Simulation summary

Within DFT-r2SCAN, neutral antisite Mg on the Si sublattice (Mg(Si)) (3-fold site) in MgLaSi₂ (space group I4₁/amd, tetragonal) (32-atom host supercell) is found to have a DOS within ~0.4 eV of E_F of 0.237 states/eV per atom.

ZrTiN (space group Pmmn, orthorhombic) was studied in DFT-r2SCAN, where its DOS within ~0.4 eV of E_F equals 0.666 states/eV per atom.

Substitutional N on the O site (N(O)) in Ba₃MgO (space group Pm3̄m, cubic) (1 out of 8) was studied in HSEsol, where its DOS within ~0.4 eV of E_F equals 0.749 states/eV per atom.

Within DFT-HSE06, Y₂Ir₃Ga (space group R3̄m, rhombohedral) is found to have a DOS within ~0.4 eV of E_F of 0.444 states/eV per atom.

Substitutional Lu on the Pt site (Lu(Pt)) in Ti₃Pt (space group Pm3̄n, cubic) (1 out of 8) was studied in vdW-DF-cx, where its DOS within ~0.4 eV of E_F equals 1.273 states/eV per atom.

A neutral Co vacancy (site 1 of 2) in Co2NiCu (space group I-4m2) (32-atom cell) was studied in DFT-r2SCAN, where its DOS within ~0.4 eV of E_F equals 0.828 states/eV per atom, its degree of spin polarisation around E_F equals -66.50 %, its net spin magnetisation per cell equals 33.74 Bohr magnetons and its maximum local spin moment equals 2.090 Bohr magnetons.

Within SG4, V₁₀Ga₆C (space group P3̄1m, trigonal) is found to have a DOS within ~0.4 eV of E_F of 0.751 states/eV per atom.

Within rMGGAC, a neutral Ir-on-Hf antisite (14-fold site) in Hf6IrSb2 (space group P31m) (27-atom cell) is found to have a DOS within ~0.4 eV of E_F of 0.582 states/eV per atom.

Within AM05, Nb₂Rh₃Ni₃ (space group Pmmm, orthorhombic) is found to have a DOS within ~0.4 eV of E_F of 0.643 states/eV per atom.

Within DFT-PBEsol, neutral antisite Co on the P sublattice (Co(P)) (next to 2 Co, 4 Cr and 2 P) in CoCrP₂ (space group Pmc2₁, orthorhombic) (32-atom host supercell) is found to have a DOS within ~0.4 eV of E_F of 0.791 states/eV per atom, a degree of spin polarisation around E_F of -1.67 %, a net spin magnetisation per cell of 6.079 Bohr magnetons and a maximum local spin moment of 0.975 Bohr magnetons.

Substitutional Co on the Pt site (Co(Pt)) in PtZn₃ (space group Pmmn, orthorhombic) (1 out of 8) was studied in DFT-r2SCAN, where its DOS within ~0.4 eV of E_F equals 0.297 states/eV per atom.

NbCo (space group P6₃/mmc, hexagonal) was studied in DFT-HSE06, where its DOS within ~0.4 eV of E_F equals 0.820 states/eV per atom.